DFT results

mBEEF gives Fe1 In1 Mn2 [No. 216] (remark: not the ground state) a magnetic moment of 2.64 Bohr magnetons per atom.
PET-OMAD-S (machine-learned potential) predicts that Mo1 Nb4 [No. 87] has a volume of 17.1 Å³/atom.
r²SCAN predicts that K2 Na4 Rb2 S1 Se3 [No. 107] has a one-third of the trace of the high-frequency dielectric tensor of 3.476, a n_∞ (orientational average) of 1.865 and a signed birefringence (n_ε − n_ω) of -0.002.
DD-r²SCANH predicts that Cs3 Cu2 P2 Rb1 [No. 6] has a computed energy gap of 1.93 eV.
GGA-PBEsol gives Ba2NiSi3 [Pmm2] a longitudinal sound velocity v_l (polycrystalline) of 4.761 km s⁻¹, a transverse elastic wave velocity in the polycrystal of 2.712 km s⁻¹ and a Debye temperature (elastic) of 312.1 K.
GGA-PBEsol predicts that Al1 Ga1 Se3 [No. 9] has a static ε_r of 10.9.
GGA-PBEsol predicts that Cl1 H1 K2 S1 [No. 11] has a volume of 25.7 Å³/atom.
r²SCAN predicts that KHg2AlS4 [I222] (at 1.5 GPa) (remark: without LO-TO splitting) has a top zone-centre optical mode of 448 1/cm.